{"compound": "methyl-terminated amorphous SiO2 with residual OH (2.8 Si-CH3 and 1.4 OH per nm²), a model of SiOCH", "system": "reaction O-H* + Ru(tmm)(CO)3 → O-Ru(CO)3(tmm·H)* (Ru(tmm)(CO)3 = tricarbonyl(trimethylenemethane)ruthenium) at a full inhibitor layer of butyltrihydroxysilane (bound by Si(nBu)(OH)3 → SiC4H11O3* + H*; 2.8 per nm²), 1.45 nm² supercell", "method": "ωB97M-V//r²SCAN+rVV10", "remark": "not checked against measurements; from a constrained structure, not a true saddle; one patch of a glass that a learned potential made; the slab may have a lower form; the true top may be higher", "E_TS relative to the separated reactants [eV]": 1.53, "reaction barrier from the adsorbed state [eV]": 2.20, "E_TS(inhibited) − E_TS(uninhibited), each at its best site [eV]": 0.90}